Simulation summary

Crystal & Theory & Remark & Result \\
\hline
amorphous Hf50Si29Nb11La10 oxide & r²SCAN+rVV10 & a learned potential made the glass & density 6.209 g/cm³; Young's modulus 93.6 GPa; mean coordination of the cations 5.48; mean bond length 2.035 Å; formation energy -3.38 eV/atom \\
non-crystalline La2O3-HfO2-Ta2O5 (39.1 mol% La2O3 and 17.2 mol% Ta2O5, balance HfO2) & r²SCAN & a learned potential made the glass & static dielectric constant 23.0 \\